- BiSn2ScO6 (space group Imm2), biaxial ε_∥ = -3%, (001) plane: PET-OMat-S+D3(BJ) (machine-learned potential) E_strain 17.34 meV per atom, average in-plane normal stress (+ tensile, − compressive) -6.024 GPa
- Ni2Co (space group P-3m1), [1-100], [0001] shear strain component = +6.75%: r2SCAN near-Fermi-level density of states (DOS, window half-width ≈ 0.2 eV) 1.004 states/eV per atom, mean magnitude of the group velocity on the Fermi surface 3.580 10⁵ m/s, degree of spin polarisation around E_F -72.72 %, maximum spin magnetic moment on a single atom 1.919 Bohr magnetons, E_strain 10.07 meV per atom, stress in shear 4.317 GPa
- AlB3P4 (space group P-43m), +1% uniaxial deformation along [111]: PET-MAD-S 1.6 (machine-learned potential) volume per atom 13.8 Å3/atom
- MnFePdNi5 (space group Amm2), -3.6% uniaxial strain along [010], other dimensions held: PBE magnetization M 1.21 μB/atom